When the Si jump around site 1 (Si-O-Si bond angles of 123° and 144°) along O-Si⁴⁺-O in Si(110)/SiO₂ interface model C strained by +3.2% is calculated with r2SCAN (CP2K, relaxed, arrangements: 3, cutoff ry: 1600, force limit: 0.015), the defect formation energy E_form, taking the atom in crystalline silicon as the reference is 3.33 eV.